Calculated properties

Calculations on a (001) slab of aluminium tantalate (AlTaO4) [#12] with HSE06, as a correction to r2SCAN (remark: about 0.4 eV more on a face of like energy) yield a HSE06 electron affinity of 2.54 eV and a HSE06 ionization potential of 8.29 eV. Calculations on a (211) slab of gadolinium hafnate (Gd2Hf2O7) [#227] with HSE06, as a correction to r2SCAN (remark: a learned potential puts a cut that couldn't be used 0.49 J/m² lower) yield a HSE06 electron affinity of 1.62 eV and a HSE06 ionization potential of 6.63 eV. Calculations on a (11-20)-oriented TlErZnS3 surface [#160] with HSE06, as a correction to r2SCAN+rVV10 (remark: 4f levels left out) yield a HSE06 electron affinity of 3.03 eV. With HSE06, as a correction to r2SCAN+rVV10, we obtain for a (010) slab of thallium tetrathiophosphate (Tl3PS4) [#62] a HSE06 electron affinity of 2.61 eV.